Computed values

Crystal	Case	Functional	Remark	Result
splitting of surface-bound C2H5 into surface-bound C2H4 and H on the Al/Ni-terminated (110) face of NiAl already carrying 4.3 CN adsorbates per square nanometer	0.94 nm² cell	optB88-vdW//rev-vdW-DF2	the same calculation in rev-vdW-DF2 missed its lab check on clean surfaces' barriers; the search may have missed a lower arrangement of the layer	forward activation barrier from the adsorbed reactant 0.84 eV; transition-state energy relative to the separately adsorbed products 0.66 eV; difference in gas-referenced transition-state energy between the covered and clean surfaces (covered − clean) -0.21 eV
MoO2(CH3)I* dissociation into MoO2I* and CH3* on Mo(110)	-	rev-vdW-DF2	this method missed its lab check; the barrier may be too low, as DFT didn't follow the whole path	forward activation barrier from the adsorbed reactant 0.30 eV
dissociation step *CCHC(C)CHCHCC → *CCHCHC(C)CHC + *C on the (0001) facet of Ru	-	rev-vdW-DF2	this method missed its lab check	forward activation barrier from the adsorbed reactant 0.99 eV
reaction Rh(CH3C(O)CHC(CH2)O)(acac)2* → Rh(acac)2* + CH3C(O)CHC(CH2)O* on Rh(111) precovered with 15.9 Si per nm²	1.57 nm² cell, acac: acetylacetonate	RPBE//rev-vdW-DF2	the saddle has no imaginary mode on a rigid slab; the saddle is mainly another motion than the bond's breaking	forward activation barrier from the adsorbed reactant 0.07 eV; transition-state energy relative to the separately adsorbed products 2.12 eV
the reaction SiCl4* → SiCl3* + Cl* on Si-terminated TiSi(210) (axes b < c < a)	-	r2SCAN+rVV10//rev-vdW-DF2	the same calculation in rev-vdW-DF2 missed its lab check	forward activation barrier from the adsorbed reactant 0.41 eV; energy of the activated complex relative to the reactant in the gas phase -0.17 eV
the reaction CH3CH2CH2CH3* → CH3CH2CH2CH2* + H* on Ni(111)	-	rev-vdW-DF2	this method missed its lab check	forward activation barrier from the adsorbed reactant 0.76 eV; energy of the activated complex relative to the reactant in the gas phase 0.30 eV
the reaction HCN* → CN* + H* on Ir(111)	-	r2SCAN+rVV10//rev-vdW-DF2	the same calculation in rev-vdW-DF2 missed its lab check	forward activation barrier from the adsorbed reactant 1.06 eV; energy of the activated complex relative to the reactant in the gas phase -0.60 eV
CH3C(CH2)CH2(a) → CH3C(CH)CH2(a) + H(a) on RhAl(110)-Al/Rh	-	r2SCAN+rVV10//rev-vdW-DF2	the same calculation in rev-vdW-DF2 missed its lab check	forward activation barrier from the adsorbed reactant 0.78 eV